The reaction B-N + NH3 → B-NH2 + H-N of one molecule with one B-N bond in H-containing amorphous SiBCN (8 at.% H, simulated as Si28B24N54C8H10) (one scissile bond of 1.51 Å chosen for a low-energy product, 3 N around the attacked B, 1 B and 2 Si around the leaving N at 96° and 105° to the scissile bond) was studied in rev-vdW-DF2 on r2SCAN+rVV10 geometries (remark: not checked against measurements; the glass is a bond-switching model; this glass's gap and easiest reactions may be those of defects), where its ΔE(free molecule + empty glass → pre-reaction complex) equals -0.63 eV.
the elementary step H2O* + I* → HI* + OH* on Mo(321) was studied in rev-vdW-DF2 (remark: this method missed its lab check), where its activation barrier with respect to the separately adsorbed reactants equals 0.89 eV.
Within B2GP-PLYP-D3(BJ)//ωB97X-D3(BJ), the FeI(CO)3 + I⁺ + 2e⁻ channel in the electron ionization of gas-phase FeI2(CO)3 (remark: not checked against measurements; includes a large, rough spin-orbit shift; a ground state's spin is unsure) is found to have an E_th (thermochemical, 0 K) of 11.14 eV.
Within rev-vdW-DF2, HCO adsorbed on Co/Si-terminated CoSi2(110) is found to have a minimum bond length from adsorbed-species carbon to surface silicon of 1.84 Å, a minimum bond length from adsorbed-species oxygen to surface silicon of 1.78 Å, a C–H bond distance in the adsorbate of 1.10 Å and a C–O bond distance in the adsorbate of 1.31 Å.
BaPt2Cd4 intermetallic in #136 (r2SCAN lattice parameters and atomic positions) was studied in r2SCAN + SOC + Boltzmann transport with a constant relaxation time (remark: the same calculation in r2SCAN missed its lab check on Hall coefficients for a constant mean free path), where its weak-field ordinary Hall coefficient at 295 K with the magnetic field along the a axis equals 1.56 ×10⁻¹⁰ m³/C, its initial slope dρ_H/dB of the ordinary Hall resistivity at 295 K for B ∥ c (negative if electron-like) equals 4.76 ×10⁻¹⁰ m³/C and its direction-averaged ordinary low-field Hall coefficient R_H at 295 K (negative for electrons) equals 2.63 ×10⁻¹⁰ m³/C.
Within r2SCAN+rVV10, tBuOH adsorbed on bare monoclinic HfO2(-111) (coverage 0.76 per nm², intact) (remark: at best metastable, as a reacted form is lower in r2SCAN+rVV10) is found to have an adsorption energy (negative if bound) of -1.70 eV.
the oxidation of the Ge–Si linkage in the SiGe model compound Ge(GeH3)(SiH3)(OH)–SiH3 with AcOOH in H2O (extra explicit H2O: 3, etchant: 1 mol/L, reaction type: multistep oxidation) was studied in B3LYP-D4/C-PCM (remark: this method missed its lab check; ωB97M-V's barriers for Ge and SiGe are far above those from measured etch rates), where its G(top) − G(bottom) at 25 °C for the two points that set the ωB97M-V barrier equals 75.9 kJ mol⁻¹.
the gas-phase dissociation SiHEt3 → SiEt3 + H was studied in B2GP-PLYP-D3(BJ)//ωB97X-D3(BJ) (remark: not checked against measurements), where its D_0 equals 3.91 eV.
Within CCSD(T)//ωB97X-D3(BJ), the gas-phase dissociative electron attachment e⁻ + SiEtF2 → SiEtF⁻ + F (remark: not checked against measurements) is found to have an E_th (thermochemical, 0 K) of 4.75 eV.
Within r2SCAN+rVV10, the reaction Hf(CH3)3* + F* + CH4(g) → Hf(CH3)4* + HF(g) at a top Hf atom (originally bonded to 6 F) on amorphous HfOF2 (1.39 nm² cell) (remark: not checked against measurements; one site of one small amorphous model) is found to have a reaction energy for uptake of the ligand of 2.61 eV.
Within optB88-vdW//r2SCAN+rVV10, an inhibitor layer of phenol (bound by phenol → C6H5O* + ½ H2) on clean (111) facet of Cu (A = 1.48 nm² per cell) (remark: r2SCAN+rVV10 missed its lab check on layers' densities and losses) is found to have a coverage-dependent reaction energy per added molecule (0 to 0.7 molecules per nm²) of -0.31 eV, a coverage-dependent reaction energy per added molecule (0.7 to 1.3 molecules per nm²) of -0.46 eV, a coverage-dependent reaction energy per added molecule (1.3 to 2 molecules per nm²) of -0.45 eV, a coverage-dependent reaction energy per added molecule (2 to 2.7 molecules per nm²) of -0.54 eV, a coverage-dependent reaction energy per added molecule (2.7 to 3.4 molecules per nm²) of -1.14 eV and a coverage-dependent reaction energy per added molecule (3.4 to 4 molecules per nm²) of -0.37 eV.
Within r2SCAN+rVV10, antipolar o-Hf0.5Zr0.5O2 (Pbca) with 6.25% Gd cation substitution compensated by 1.56% vacancies on the O sublattice (in-plane lattice fixed to the polar phase's (111) plane at -3% biaxial strain, most stable orientation of this phase, one Hf15Zr15Gd2O63 special quasirandom structure) is found to have a volume per cation of 32.57 Å^3 and a half the trace of the in-plane stress tensor (tensile positive) of -12.8 GPa.
wurtzite-type Al0.75Sc0.25N with yttrium substituted on 8.33% of the cation sites (fully relaxed Al32Sc12Y4N48 supercell, one special quasi-random structure) was studied in r²SCAN (remark: the same calculation in r2SCAN+rVV10 missed its lab check), where its electromechanical coupling coefficient k_t² equals 16.7 %.
Within r2SCAN + defect scattering theory, an Al_i center in NiAl intermetallic in #221 (remark: not checked against measurements; a host atom left its site as it relaxed; may depend on the cell's size) is found to have a specific residual resistivity (dilute limit) of 11.5 μΩ cm per at.%.
an isolated pair of neutral Rb and Te atoms (lowest electronic state found, spin-unrestricted) was studied in scalar-relativistic r2SCAN, where its ⟨S²⟩ value at R = 0.3 Å equals 3.77, its ⟨S²⟩ value at R = 0.35 Å equals 3.76, its ⟨S²⟩ value at R = 0.4 Å equals 0.75, its ⟨S²⟩ value at R = 0.45 Å equals 3.76, its ⟨S²⟩ value at R = 0.5 Å equals 15.75 and its ⟨S²⟩ value at R = 0.6 Å equals 3.77.
Within transition-state theory on PBE0-D3(BJ), the gas-phase reaction RuI3 + NH3 → RuI2(NH2) + HI (remark: not checked against measurements; the saddle lies below the separated products; the products need a change of spin; the barrier from the reactants' complex may be much higher) is found to have a log10(k_obs/s⁻¹) under pseudo-first-order conditions, 100 Pa co-reactant, 200 °C of -5.5, a log10(k_obs/s⁻¹) under pseudo-first-order conditions, 100 Pa co-reactant, 300 °C of -3.9 and a log10(k_obs/s⁻¹) under pseudo-first-order conditions, 100 Pa co-reactant, 400 °C of -2.8.
The reaction H(g) + CH3* → CH4(g) (abstraction by a radical) at a surface C atom on otherwise hydrogen-covered (000-1) face of 4H-SiC (H* on a neighboring C, 0.98 nm² periodic cell) was studied in r2SCAN+rVV10 (remark: not checked against measurements), where its energy change on reactant adsorption (adsorbed minus separated) equals -0.03 eV, its net energy change from isolated reactants to isolated products equals -1.07 eV, its ΔE_rxn from separated reactants to products still adsorbed on the surface equals -1.21 eV and its gaseous product desorption energy equals 0.14 eV.
Within ωB97X-D3(BJ), gaseous RhF(CO)3⁻ (doublet, anion of: tricarbonylfluororhodium) is found to have a zero-point energy correction of 0.662 eV, a lowest harmonic vibrational wavenumber of 26 1/cm and a highest vibrational frequency in the harmonic approximation of 2090 1/cm.
Within harmonic transition-state theory on optB88-vdW//rev-vdW-DF2, SiI2OC(CH3)(CHC(CH3)(O))(ads) → SiIOC(CH3)(CHC(CH3)(O))(ads) + I(ads) on NiSi(111) (Ni/Si-terminated) (remark: the same calculation in rev-vdW-DF2 missed its lab check on barriers; no saddle was found on the path) is found to have a log10(k_f/s⁻¹) at 200 °C of 12.0, a log10(k_f/s⁻¹) at 300 °C of 12.4, a log10(k_f/s⁻¹) at 400 °C of 12.7 and a log10(k_rev/s⁻¹) at 300 °C, per site at unit coverages of 8.7.
SiH2I2 adsorbed on the silicon-terminated (112) face of tetragonal MoSi2 already covered with 12.1 oxygen atoms per square nanometer (in-plane cell area 1.24 nm²) was studied in rev-vdW-DF2 (remark: this method missed its lab check on clean surfaces; the surface itself rearranges; the layer has a lower arrangement that the search missed; may include a further rebuilding of the surface; it binds differently on the clean surface), where its ΔE_ads relative to the clean surface (positive = weaker adsorption) equals -0.09 eV.
Within binary-encounter-Bethe (BEB) theory on Hartree-Fock orbitals with an ωB97M-V threshold, gaseous NbFCl4 (name: tetrachlorofluoroniobium) (remark: not checked against measurements; Hartree-Fock's electronic state may differ from DFT's) is found to have an electron-impact total ionization cross section (TICS) at 12 eV of 0.111 Å², an electron-impact total ionization cross section (TICS) at 15 eV of 1.15 Å², an electron-impact total ionization cross section (TICS) at 20 eV of 4.80 Å², an electron-impact total ionization cross section (TICS) at 30 eV of 10.1 Å², an electron-impact total ionization cross section (TICS) at 50 eV of 14.6 Å² and an electron-impact total ionization cross section (TICS) at 70 eV of 15.8 Å².
Within HSE06 ΔSCF on r2SCAN+rVV10 geometries, an S atom (in C2H5S; bonded to C, and to N and Si of the surface) of reacted EtSH (split into C2H5S (on N and Si) and H (on Si)) on bare (0001)-oriented β-Si3N4 surface (adsorbed at a surface density of 0.67 × 10¹⁴ per cm²) (remark: its lab check passed, but had no case like this; the surface is metastable, as it has a lower form; other products may be lower) is found to have an E_B(S 2p3/2) (adsorbate-free surface E_vac = 0, calibrated to one experimental line) of 170.63 eV.
Within PBE0-D3(BJ)/SMD//B3LYP-D4, the aqueous cleavage of the Hf-O bond of Hf(OH)3-OTi(OH)3 (a cluster model of doped or mixed HfO2) by HF with H3O⁺ (3 additional explicit water molecules, 1 M preassociated etchant, incoming ligand binds to the metal first) (remark: this method missed its lab check; in ωB97M-V/SMD it lies below a neighboring minimum, so is no barrier from that side; includes the metal's uptake of water; the metal may hold too few waters; forms with a further bridge, which can be much lower, were left out) is found to have a G_rel of the 2nd TS (2 H transfers, T = 25 °C, zero at isolated reactants) of -77.6 kJ mol⁻¹.
Within HSE06 on r2SCAN geometries, an O atom (bonded to 1 In, 1 Ga and 1 Zn; 3.86 Å from the defect) at an O vacancy (charge +2; the missing O was bonded to 2 In and 1 Ga; nearest metals In at 2.2 Å, Ga at 2.5 Å, Zn at 3.2 Å, Zn at 3.3 Å and In at 3.3 Å) in amorphous oxide with a metal composition of In:Ga:Zn = 5:1:6 (remark: such values missed their lab check; a learned potential made the glass; includes a lasting rearrangement of the glass) is found to have an oxygen-17 quadrupolar coupling C_Q of -5.02 MHz.